Calculated properties

| Crystal | Symmetry | Case | Method | Remark | Highest phonon wavenumber at q = 0 (without LO–TO splitting) [cm-1] |
|---|---|---|---|---|---|
| CoNi2Pd | P3m1 | - | MACE-MPA-0 (machine-learned potential) | without LO-TO splitting | 267 |
| ScInAl2N4 | P3m1 | at 3 GPa | DFT (PBEsol) | without LO-TO splitting | 766 |
| ScGaAl2N4 | Pm | - | PET-OMat-S (machine-learned potential) | without LO-TO splitting | 701 |
| ordered GaP0.5As0.5 | P-4m2 | (100)-plane biaxial strain: -0.5% | DFT (PBEsol) | without LO-TO splitting | 360 |